First-principles data

ωB97X-D3(BJ) run on gaseous CHFI, name: fluoroiodomethyl radical finished: Hirshfeld charge on the C atom = -0.03 e, Hirshfeld charge on the H atom = 0.06 e, Hirshfeld charge on the F atom = -0.07 e, Hirshfeld charge on the I atom = 0.04 e, Hirshfeld spin population on the C atom = 0.68, Hirshfeld spin population on the H atom = 0.05
ωB97X-D3(BJ) run on gaseous CHF2Cl, name: chlorodifluoromethane finished: Hirshfeld charge on the C atom = 0.14 e, Hirshfeld charge on the H atom = 0.07 e, Hirshfeld charge on each F atom = -0.09 e, Hirshfeld charge on the Cl atom = -0.04 e
ωB97X-D3(BJ) run on gaseous CClBrI⁺, singlet, cation of: bromochloroiodomethyl radical finished: Hirshfeld charge on the C atom = 0.05 e, Hirshfeld charge on the Cl atom = 0.25 e, Hirshfeld charge on the Br atom = 0.30 e, Hirshfeld charge on the I atom = 0.40 e